Calculated properties

Ga₂Al₂AsSb₃ in P3m1, (112̄0) biaxial strain, ε = -2% by DFT-PBEsol (remark: without LO-TO splitting) → top zone-centre optical mode 340 cm^-1
Zr₄PtZn in Cmmm by DFT (r2SCAN) (remark: without LO-TO splitting) → top zone-centre optical mode 219 cm^-1
AlB2-type chromium diboride by HISS (remark: without LO-TO splitting) → top zone-centre optical mode 944 cm^-1
Hg₄CdSeTe₄ in R3m, shear strain of +2.4% between the [112̄0] and [0001] directions by DFT-PBEsol (remark: without LO-TO splitting) → top zone-centre optical mode 160 cm^-1
LiMgH₃ in R3c, shear strain of +0.75% between the [112̄0] and [11̄00] directions by DFT-PBEsol (remark: without LO-TO splitting) → top zone-centre optical mode 1374 cm^-1
beta-MoGe2 in I4/mmm, +1.6% uniaxial strain along [001] by DFT (r2SCAN) (remark: without LO-TO splitting) → top zone-centre optical mode 254 cm^-1
Sr₂LuFeO₆ in Fm3̄m by MACE-MPA-0 (machine-learned potential) (remark: not the ground state; without LO-TO splitting) → top zone-centre optical mode 625 cm^-1
In₂Ga₃P₃As₂ in R3m, (112̄0) in-plane biaxial strain of +1.5%, no out-of-plane cell relaxation by MACE-MPA-0+D3(BJ) (machine-learned potential) (remark: without LO-TO splitting) → top zone-centre optical mode 349 cm^-1